Crystal, Symmetry, Functional, Lattice parameter along the a axis [Å], Lattice parameter b [Å], c-axis length [Å]
monoclinic ordered In₀.₂Ga₀.₈P₀.₄Sb₀.₆, Cm, r2SCAN, 7.229, 21.19, 4.193